Calculated properties

We ran MS0 on Ca2Ni3P in No. 166 and found that its DOS within ~0.2 eV of EF is 0.537 states/eV per atom.
We ran GGA-PBEsol on B2CS in No. 122 and found that its E_form is -0.2 eV per atom.